trigonal Au3Mg2Sb (P-3m1) was studied in r²SCAN+SOC, where its density of states within about 0.2 eV of the Fermi level equals 0.283 states/eV per atom.
Within LDA, hexagonal Ni2TiGe (P63/mmc) is found to have a density of states within about 0.2 eV of the Fermi level of 0.688 states/eV per atom.
Ti3Cu (Pm-3n) (on the lattice of Ti3Pd) was studied in PBEsol, where its density of states within about 0.2 eV of the Fermi level equals 1.295 states/eV per atom.
Gd3CoSn (Pm-3m) was studied in optB86b-vdW+U, where its density of states within about 0.2 eV of the Fermi level equals 0.771 states/eV per atom, its spin polarisation near the Fermi level equals 38.40 % and its largest spin moment on one atom equals 7.001 μB.
Within PBEsol, L12 Rh3Ti is found to have a density of states within about 0.2 eV of the Fermi level of 0.931 states/eV per atom and a mean Fermi velocity of 4.037 10⁵ m/s.
tetragonal NiPt2Ti (P4/mmm) was studied in r2SCAN, where its density of states within about 0.2 eV of the Fermi level equals 0.274 states/eV per atom and its mean Fermi velocity equals 2.966 10⁵ m/s.
Within PBEsol, cubic FeRuZrSc (F-43m) is found to have a density of states within about 0.2 eV of the Fermi level of 0.765 states/eV per atom, a mean Fermi velocity of 3.946 10⁵ m/s, a shear modulus (Hill average) of 73.17 GPa, a Young's modulus (Hill average) of 191.5 GPa, an elastic constant C11 of 304.0 GPa and an elastic constant C12 of 97.87 GPa.
tetragonal Ag2Hf (P4/nmm) was studied in PBEsol+SOC (remark: doubtful), where its density of states within about 0.2 eV of the Fermi level equals 0.268 states/eV per atom.
Within LDA, orthorhombic InCu2Sr2 (Immm) is found to have a density of states within about 0.2 eV of the Fermi level of 0.568 states/eV per atom, a Drude plasma energy (mean over directions) of 3.960 eV and a resistivity times mean free path, ρλ (mean over directions) of 18.24 10⁻¹⁶ Ω m².
Within r²SCAN+D3(BJ)-ATM, orthorhombic Cu2GeS2Se (Imm2) (+1% (001) biaxial strain, out-of-plane dimension fixed) is found to have a density of states within about 0.2 eV of the Fermi level of 0.043 states/eV per atom, an energy relative to the unstrained cell of 2.035 meV/atom and a mean in-plane stress, positive in tension of 1.670 GPa.
Within LDA, tetragonal AgCu (P4/nmm) is found to have a density of states within about 0.2 eV of the Fermi level of 0.265 states/eV per atom.
Within LAK, MoPt2-type Pt2W (at 8 GPa) is found to have a density of states within about 0.2 eV of the Fermi level of 0.520 states/eV per atom and a mean Fermi velocity of 5.955 10⁵ m/s.